Simulation summary

compound & symmetry & case & theory & result \\
\hline
cuprite Cu2O & - & uniaxially strained by -3% along [111] & DFT (PBEsol) & energy relative to the unstrained cell 0.617 meV/atom; uniaxial stress, positive in tension -0.526 GPa \\
zincblende GaSb & - & +2% (001) biaxial strain, out-of-plane dimension fixed & SevenNet-l3i5 (machine-learned potential) & energy relative to the unstrained cell 3.957 meV/atom; mean in-plane stress, positive in tension 1.042 GPa \\
TiO2(B) & C2/m & -2% biaxial strain in the (001) plane & DFT (PBEsol) & energy relative to the unstrained cell 11.54 meV/atom; mean in-plane stress, positive in tension -7.557 GPa \\
ordered Mg0.5Zn0.5O & R-3m, #166 & uniaxially strained by -2.25% along [0001] & rigid-ion Morse (force field) & energy relative to the unstrained cell 4.124 meV/atom; uniaxial stress, positive in tension -6.232 GPa \\
HfMoSi2C4 & P3m1 & -3% biaxial strain in the (0001) plane & r2SCAN meta-GGA & energy relative to the unstrained cell 29.82 meV/atom; mean in-plane stress, positive in tension -13.42 GPa \\
ZnMg2O3 & P-3m1, #164 & (0001) biaxial strain, ε = +1% & rigid-ion Morse (force field) & energy relative to the unstrained cell 2.050 meV/atom; mean in-plane stress, positive in tension 3.454 GPa \\
InYGeSiO7 & P1, #1 & (001) biaxial strain, ε = +2% & PET-OMat-S+D3(BJ) (machine-learned potential) & energy relative to the unstrained cell 6.099 meV/atom; mean in-plane stress, positive in tension 3.628 GPa \\
scheelite WSrO4 & I41/a, #88 & +3.6% strain along the [001] axis, no transverse cell relaxation & PET-MAD-S 1.6 (machine-learned potential) & energy relative to the unstrained cell 5.877 meV/atom; uniaxial stress, positive in tension 3.471 GPa \\
Hf2Zr5N7 & R-3m & -1.5% biaxial strain in the (0001) plane & SevenNet-0 (machine-learned potential) & energy relative to the unstrained cell 5.796 meV/atom; mean in-plane stress, positive in tension -5.175 GPa \\
ordered Ge0.2Si0.8 & R3m, #160 & -2.25% strain along the [11-20] axis, no transverse cell relaxation & Tersoff (force field) & energy relative to the unstrained cell 5.779 meV/atom; uniaxial stress, positive in tension -4.041 GPa \\
ordered WS1.25Se0.75 & P3m1, #156 & (0001) biaxial strain, ε = -2% & MACE-MPA-0+D3(BJ) (machine-learned potential) & energy relative to the unstrained cell 12.43 meV/atom; mean in-plane stress, positive in tension -5.642 GPa \\
In4NP3 & R3m, #160 & uniaxially strained by -3% along [1-100] & MACE-MPA-0+D3(BJ) (machine-learned potential) & energy relative to the unstrained cell 5.344 meV/atom; uniaxial stress, positive in tension -2.443 GPa \\